First-principles data

LAK ΔSCF on r2SCAN geometries gives an O atom (neighbours Ga at 1.84 Å (which has 4 O), Ga at 1.93 Å (5 O), In at 2.11 Å (5 O); 2.54 Å from the defect) at an O vacancy holding one H (charge +1; as H on metal; the missing O was bonded to 1 In, 1 Ga and 1 Zn; nearest metals Zn at 1.9 Å, In at 2.2 Å, Zn at 2.7 Å, Ga at 2.9 Å and In at 3.2 Å) in a-InGaZnO₄ (low density, 5.24 g/cc) (remark: not checked against measurements; a learned potential made the glass; without the cell's charged background, about 0.2 eV higher per unit of positive charge) an oxygen 1s core-level binding energy minus its mean value in the film without defects of 0.77 eV.